DFT results

Within r2SCAN+rVV10, alpha-NaVO₃ (C2/c) is found to have a binding energy per atom relative to free atoms of 5.44 eV/atom.
Within r2SCAN+rVV10, BiCuOSe (P4/nmm) is found to have a binding energy per atom relative to free atoms of 3.82 eV/atom.
Ca₃WO₆ (P2₁/c) (on the r2SCAN structure) was studied in RPA, where its binding energy per atom relative to free atoms equals 5.79 eV/atom.
Within r2SCAN, natrotantite (Na₂Ta₄O₁₁) is found to have a binding energy per atom relative to free atoms of 6.80 eV/atom.
Within RPA, NbF₅ (C2/m) (on the r2SCAN+rVV10 structure) is found to have a binding energy per atom relative to free atoms of 4.84 eV/atom.
NaBO2 (R-3c) was studied in r2SCAN, where its binding energy per atom relative to free atoms equals 5.67 eV/atom.
Within r2SCAN+rVV10, Li2In2SiSe6 (Cc) is found to have a binding energy per atom relative to free atoms of 3.58 eV/atom.
RbBiGeS₄ (P2₁/c) was studied in r2SCAN+rVV10, where its binding energy per atom relative to free atoms equals 3.59 eV/atom.
In the lab, Bi2Se3 (R-3m) shows a cohesive energy of 2.62 eV per atom (heats of formation). Within r2SCAN, paraguanajuatite (Bi₂Se₃) is found to have a binding energy per atom relative to free atoms of 2.86 eV/atom.
When SiSe2 (phase not stated) is measured, the cohesive energy is 3.61 eV per atom (heats of formation). Within r2SCAN, orthorhombic SiSe2 (Ibam) is found to have a binding energy per atom relative to free atoms of 3.76 eV/atom.
Within r2SCAN+rVV10, Tl2BiP2S7 (C2/c) is found to have a binding energy per atom relative to free atoms of 3.46 eV/atom.
Measurements on Sb2O5 (C2/c) find a cohesive energy of 4.2 eV per atom. Within r2SCAN, Sb₂O₅ (C2/c) is found to have a binding energy per atom relative to free atoms of 4.13 eV/atom.